Task: estimate the r2SCAN+rVV10 on rescaled rev-vdW-DF2 geometries result for C in-diffusion at Si-terminated C54 TiSi2(111) (axes a < b < c, 1.5 C atoms/nm², from its most stable site on the surface to that up to 2.15 Å deep) (remark: not checked against measurements; the clean surface is partly reconstructed; a host atom moved far off its site).
Answer: overall barrier (without zero-point energy) 1.56 eV

Task: estimate the optB88-vdW//rev-vdW-DF2 result for AlH2I adsorbed on the Al-terminated Al3Ti(110) surface (remark: the same calculation in rev-vdW-DF2 missed its lab check).
Answer: adsorption energy (negative if bound) -1.99 eV and formation energy (against Al(s), HI(g) and H2(g)) -2.24 eV

Q: What does LAK ΔSCF on r2SCAN geometries give for a Zn atom (neighbours O at 1.84, 1.90 and 1.92 Å; nearest metal Zn at 2.97 Å) in amorphous Ga-Zn mixed oxide with a molar Ga-to-Zn ratio of 1:5 (undefected host, quenched structure no. 2) (remark: not checked against measurements; a learned potential made the glass)?
A: The core-level Zn 2p binding-energy shift (relative to its element's mean in the defect-free film) is 0.41 eV.

Task: estimate the r2SCAN-D4//ωB97X-D3(BJ) result for gaseous Mo(NMe2)4⁻ (doublet, anion of: tetrakis(dimethylamido)molybdenum) (remark: the ion is at best metastable).
Answer: electronic energy of the quartet relative to the doublet 0.16 eV

Task: estimate the r2SCAN result for an In atom (with a share of the trapped electrons; neighbours O at 2.18, 2.20, 2.25 and 2.29 Å; nearest metal In at 2.93 Å; 4.2 Å from the defect) at interstitial H (charge -1; as a hydroxyl; nearest metals In at 2.6 Å, In at 2.7 Å, In at 3.0 Å, In at 3.2 Å and In at 3.2 Å) in amorphous In2O3 (remark: not checked against measurements; a learned potential made the glass; it may ionize in a larger cell; metals trap two of the electrons, and in HSE06 such forms are almost never as stable as charge +1; includes a lasting rearrangement of the glass; without the cell's charged background, about 0.2 eV higher per unit of positive charge; with the core hole its sign may differ).
Answer: initial-state In 1s binding-energy shift (relative to its element's mean in the defect-free film) 0.44 eV and initial-state In 1s binding-energy shift (relative to the same atom without the defect) 0.42 eV

Q: What does r2SCAN give for an isolated 1.07 nm thick (0001) slab of ruthenium metal [P63/mmc] (5 monolayers, 300 K, transport along [11-20]) (remark: not checked against measurements)?
A: The ballistic conductance per width is 24.3 G₀/nm, the ballistic conductance per cross-sectional area is 1.77 ×10¹⁵ S/m², the ratio to the bulk's ballistic conductance per area is 1.21 and the ratio to the bulk's conductivity (at the same constant relaxation time) is 1.02.

Q: What does transition-state theory on PBEsol with r2SCAN+rVV10's prefactor give for a single Mo adatom at a close-packed step on Mo(110) with Al in every other edge site (remark: the same calculation in r2SCAN+rVV10 missed its lab check on barriers; the adatom is metastable, as it's lower once it enters or rearranges the surface; the added element's arrangement is assumed)?
A: The rate per path of hopping on the terrace (25 °C) is 89 s⁻¹, the rate per path of hopping on the terrace (100 °C) is 11000 s⁻¹, the rate per path of hopping on the terrace (250 °C) is 2.5e+06 s⁻¹ and the rate per path of hopping on the terrace (400 °C) is 5.1e+07 s⁻¹.

Q: What does HISS give for interstitial H in amorphous InGaZnO4 of low density (5.24 g/cm³) (168-atom sample no. 6) (remark: a learned potential made the glass; the activation energy is too high, to judge by measurements)?
A: The long-range migration barrier from the deepest site (charge +1) is 1.55 eV.

Q: What does PBEsol give for the (-211) twin interface in monoclinic ZrO2 (remark: not checked against measurements; a lower structure may exist)?
A: The grain boundary energy is 1.302 J/m².

Q: What does rev-vdW-DF2 give for the reaction NbH3Cp2(g) + 4 SiH2Cl2(g) → NbSi2(s) + 2 SiCl2(g) + 5 C2H2(g) + 7/2 H2(g) + 4 HCl(g) (remark: this method missed its lab check, putting depositions too far uphill)?
A: The electronic reaction energy is 15.65 eV, the reaction free energy with each gas at 1 bar (200 °C) is 8.29 eV, the reaction free energy with each gas at 1 bar (300 °C) is 6.90 eV and the reaction free energy with each gas at 1 bar (400 °C) is 5.51 eV.

Task: estimate the HSE06 (relaxed in HSE06) result for a self-trapped hole center in the peroxide configuration (q = +2) in amorphous In-Ga-Zn oxide (3:1:1 cation ratio) (VBM-site average) (remark: a learned potential made the glass; not checked against measurements, and a related check on crystals missed).
Answer: effective correlation energy U -0.63 eV

Q: What does B2GP-PLYP-D3(BJ)//ωB97X-D3(BJ) give for gas-phase TiOBr2 fragmenting into TiOBr and atomic bromine (remark: not checked against measurements)?
A: The bond dissociation energy at 0 K is 4.08 eV.

Q: What does r2SCAN+rVV10 give for Ta_Hf at the 180° domain wall on (010) in polar orthorhombic Hf0.5Zr0.5O2 (space group Pca2_1) (with tetragonal displacements inverted across the wall and no slip of the polar layers, giving local Pbca order, alternating cation planes normal to c, charge state +1, defect occupying (0, 0, 0) in reduced coordinates of the nonpolar parent, 53 Å² of wall per defect, wall motion taking oxygen across the cation plane) (remark: not checked against measurements; uncorrected for its images' field, which can attract the wall)?
A: The barrier for the wall to step through the defect (easier direction) is 0.838 eV, the barrier for the wall to step through the defect (harder direction) is 0.844 eV, the highest overall climb for the wall to pass the defect (easier direction) is 0.874 eV and the highest overall climb for the wall to pass the defect (harder direction) is 0.875 eV.

Q: What does HSE06 on r2SCAN geometries give for an In atom (bonded to 6 O; 2.78 Å from the defect) at interstitial H (charge -1; as a hydroxyl; nearest metals In at 2.8 Å, In at 2.8 Å, In at 2.9 Å, In at 3.0 Å and In at 3.1 Å) in a-InGaZnO (In:Ga:Zn = 2:1:1) (remark: such values missed their lab check, which had only other elements; a learned potential made the glass; it may ionize in a larger cell; metals trap two of the electrons, and in HSE06 such forms are almost never as stable as charge +1; includes a lasting rearrangement of the glass)?
A: The quadrupole coupling C_Q of ¹¹⁵In is -317 MHz.

Q: What does r2SCAN-D4//ωB97X-D3(BJ) give for the gas-phase dissociative electron attachment e⁻ + SnMe2(OMe)2 → SnMe2(OMe)⁻ + OCH3 (remark: not checked against measurements)?
A: The thermochemical threshold energy at 0 K is 1.34 eV.

Q: What does optB88-vdW//rev-vdW-DF2 give for the reaction cyclo[C(CH2CH3)(SiH3)CHCHCHCH]* → (EtCp)* + SiH3* on Ru/Si-terminated CsCl-type RuSi(110) (remark: not checked against measurements)?
A: The reaction energy (each species adsorbed separately) is -0.09 eV.